Computed values

| Formula | Symmetry | Theory | Spin magnetic moment μ$_S$ on the manganese atom [μ_B] |
|---|---|---|---|
| B4 Mn1 | P2$_1$/c | BLYP | 0.00 |